Calculated properties

Q: What does r2SCAN+rVV10 give for amorphous Ge48As5S25Se22 (remark: a learned potential made the glass)?
A: The density ρ is 4.222 g/cc, the Young modulus is 33.6 GPa, the average coordination number is 3.01, the average bond length d<sub>avg</sub> is 2.403 Å and the ΔE<sub>form</sub> is -0.129 eV atom⁻¹.

Q: What does r2SCAN meta-GGA give for a-Zn<sub>0.66</sub>In<sub>0.24</sub>Al<sub>0.1</sub>O<sub>1.17</sub> (remark: a learned potential made the glass)?
A: The dielectric constant κ (static) is 13.1.

Q: What does r2SCAN meta-GGA give for Fe<sub>0.66</sub>Si<sub>0.2</sub>B<sub>0.14</sub> metallic glass (remark: a learned potential made the glass)?
A: The density ρ is 6.698 g/cc, the average coordination number is 11.9, the average bond length d<sub>avg</sub> is 2.482 Å and the ΔE<sub>form</sub> is -0.0590 eV atom⁻¹.

Task: estimate the r2SCAN with HSE06's shift result for a-Si<sub>0.7</sub>B<sub>0.24</sub>Sr<sub>0.06</sub>O<sub>1.82</sub> (remark: a learned potential made the glass).
Answer: calculated E<sub>g</sub> (Tauc) 7.38 eV and real part of the refractive index at 633 nm 1.464

Q: What does r2SCAN with HSE06's shift give for a-Zn<sub>0.5</sub>In<sub>0.36</sub>W<sub>0.14</sub>O<sub>1.46</sub> (remark: a learned potential made the glass)?
A: The real part of the refractive index at 633 nm is 2.065.

Task: estimate the r2SCAN with HSE06's shift result for a-Ge<sub>0.45</sub>Se<sub>0.33</sub>Sb<sub>0.22</sub> (remark: a learned potential made the glass; this method failed a lab check: Tauc gap, between like materials).
Answer: calculated E<sub>g</sub> (Tauc) 0.459 eV

Task: estimate the r2SCAN meta-GGA result for a-Si<sub>0.62</sub>B<sub>0.21</sub>Al<sub>0.17</sub>O<sub>1.81</sub> (remark: a learned potential made the glass).
Answer: dielectric constant κ (static) 4.23

Task: estimate the r2SCAN+rVV10 result for a-Si<sub>0.4</sub>Al<sub>0.31</sub>Ti<sub>0.19</sub>B<sub>0.1</sub>O<sub>1.79</sub> (remark: a learned potential made the glass).
Answer: density ρ 2.721 g/cc, Young modulus 82.0 GPa, average number of nearest neighbors per cation 4.18, average bond length d<sub>avg</sub> 1.715 Å and ΔE<sub>form</sub> -3.03 eV atom⁻¹

Task: estimate the r2SCAN+rVV10 result for a-Si<sub>0.5</sub>P<sub>0.25</sub>Ti<sub>0.25</sub>O<sub>2.12</sub> (remark: a learned potential made the glass).
Answer: density ρ 2.535 g/cc, Young modulus 61.0 GPa, average number of nearest neighbors per cation 4.26, average bond length d<sub>avg</sub> 1.677 Å and ΔE<sub>form</sub> -2.86 eV atom⁻¹

Task: estimate the r2SCAN+rVV10 result for a-Se<sub>0.59</sub>Si<sub>0.24</sub>Ge<sub>0.17</sub> (remark: a learned potential made the glass).
Answer: density ρ 3.767 g/cc, Young modulus 19.0 GPa, average coordination number 2.79, average bond length d<sub>avg</sub> 2.369 Å and ΔE<sub>form</sub> -0.291 eV atom⁻¹

Task: estimate the r2SCAN meta-GGA result for a-Al<sub>0.54</sub>Hf<sub>0.24</sub>Zr<sub>0.22</sub>O<sub>1.73</sub> (remark: a learned potential made the glass).
Answer: dielectric constant κ (static) 14.3

Task: estimate the r2SCAN meta-GGA result for a-Sb<sub>0.48</sub>Te<sub>0.27</sub>Se<sub>0.15</sub>As<sub>0.1</sub> (remark: a learned potential made the glass).
Answer: dielectric constant κ (static) 38.5

Task: estimate the r2SCAN with HSE06's shift result for amorphous In61Zn24W15 oxide (remark: a learned potential made the glass).
Answer: calculated E<sub>g</sub> (Tauc) 2.96 eV and real part of the refractive index at 633 nm 2.122

Q: What does r2SCAN with HSE06's shift give for a-Te<sub>0.78</sub>Se<sub>0.11</sub>Ga<sub>0.06</sub>Ge<sub>0.05</sub> (remark: a learned potential made the glass)?
A: The real part of the refractive index at 1550 nm is 4.543.

Task: estimate the r2SCAN with HSE06's shift result for a-Hf<sub>0.63</sub>Sr<sub>0.27</sub>Al<sub>0.1</sub>O<sub>1.68</sub> (remark: a learned potential made the glass).
Answer: calculated E<sub>g</sub> (Tauc) 5.52 eV and real part of the refractive index at 633 nm 1.933

Q: What does HSE06 hybrid DFT give for a-Si<sub>0.71</sub>Mg<sub>0.29</sub>O<sub>1.71</sub> (remark: a learned potential made the glass)?
A: The calculated E<sub>gap</sub> (incl. tail states) is 5.47 eV.

Task: estimate the r2SCAN with HSE06's shift result for a-Se<sub>0.35</sub>Ge<sub>0.28</sub>Ga<sub>0.23</sub>Te<sub>0.14</sub> (remark: a learned potential made the glass; this method failed a lab check: Tauc gap, between like materials).
Answer: calculated E<sub>g</sub> (Tauc) 0.949 eV

Task: estimate the r2SCAN meta-GGA result for amorphous Si50Ta50 oxide (remark: a learned potential made the glass).
Answer: dielectric constant κ (static) 8.85

Q: What does r2SCAN with HSE06's shift give for a-S<sub>0.85</sub>Sn<sub>0.1</sub>Si<sub>0.05</sub> (remark: a learned potential made the glass; this method failed a lab check: Tauc gap, between like materials)?
A: The calculated E<sub>g</sub> (Tauc) is 1.26 eV.

Task: estimate the r2SCAN meta-GGA result for a-Si<sub>0.56</sub>B<sub>0.44</sub>O<sub>1.78</sub> (remark: a learned potential made the glass).
Answer: dielectric constant κ (static) 3.72

Task: estimate the a learned potential result for a-Mg<sub>0.52</sub>Si<sub>0.48</sub>O<sub>1.48</sub>.
Answer: density ρ 2.657 g/cc, atomic density 79.69 atoms/nm³ and coordination number averaged over all cations 4.421

Q: What does r2SCAN meta-GGA give for amorphous Zr59Si41 oxide (remark: a learned potential made the glass)?
A: The dielectric constant κ (static) is 12.6.

Q: What does r2SCAN+rVV10 give for a-Ta<sub>0.77</sub>La<sub>0.23</sub>O<sub>x</sub> (remark: a learned potential made the glass)?
A: The density ρ is 7.405 g/cc, the Young modulus is 85.1 GPa, the average number of nearest neighbors per cation is 6.16, the average bond length d<sub>avg</sub> is 2.125 Å and the ΔE<sub>form</sub> is -3.21 eV atom⁻¹.

Q: What does r2SCAN+rVV10 give for amorphous boron aluminum silicon oxynitride (B<sub>0.53</sub>Al<sub>0.31</sub>Si<sub>0.16</sub>O<sub>1.229</sub>N<sub>0.234</sub>) (remark: a learned potential made the glass)?
A: The density ρ is 2.450 g/cc, the Young modulus is 86.7 GPa, the average number of nearest neighbors per cation is 3.61, the average bond length d<sub>avg</sub> is 1.596 Å and the ΔE<sub>form</sub> is -2.48 eV atom⁻¹.

Q: What does r2SCAN with HSE06's shift give for a-Zn<sub>0.79</sub>Ga<sub>0.21</sub>O<sub>x</sub> (remark: a learned potential made the glass)?
A: The real part of the refractive index at 633 nm is 2.003.

Q: What does HSE06 hybrid DFT give for amorphous Si68Y18Al14 oxynitride with 34% N (remark: a learned potential made the glass)?
A: The calculated E<sub>gap</sub> (incl. tail states) is 4.43 eV.

Q: What does r2SCAN with HSE06's shift give for a-Se<sub>0.83</sub>Ag<sub>0.17</sub> (remark: a learned potential made the glass)?
A: The real part of the refractive index at 1550 nm is 3.621.

Q: What does r2SCAN meta-GGA give for amorphous Al59Zr26Hf10Y5 oxynitride with 22% N (remark: a learned potential made the glass)?
A: The dielectric constant κ (static) is 15.6.

Q: What does r2SCAN meta-GGA give for a-Ta<sub>0.59</sub>La<sub>0.41</sub>O<sub>2.09</sub> (remark: a learned potential made the glass)?
A: The dielectric constant κ (static) is 19.9.

Q: What does r2SCAN with HSE06's shift give for a-Zn<sub>0.49</sub>Zr<sub>0.28</sub>Ga<sub>0.16</sub>Sn<sub>0.07</sub>O<sub>1.43</sub> (remark: a learned potential made the glass)?
A: The real part of the refractive index at 633 nm is 2.062.

Q: What does r2SCAN+rVV10 give for a-Pb<sub>0.48</sub>Te<sub>0.52</sub>O<sub>1.52</sub> (remark: a learned potential made the glass)?
A: The density ρ is 6.675 g/cc, the Young modulus is 26.6 GPa, the average number of nearest neighbors per cation is 4.47, the average bond length d<sub>avg</sub> is 2.248 Å and the ΔE<sub>form</sub> is -1.20 eV atom⁻¹.

Task: estimate the r2SCAN+rVV10 result for a-Bi<sub>0.61</sub>Al<sub>0.32</sub>Ta<sub>0.07</sub>O<sub>1.57</sub> (remark: a learned potential made the glass).
Answer: density ρ 7.257 g/cc, Young modulus 60.7 GPa, average number of nearest neighbors per cation 4.89, average bond length d<sub>avg</sub> 2.123 Å and ΔE<sub>form</sub> -2.06 eV atom⁻¹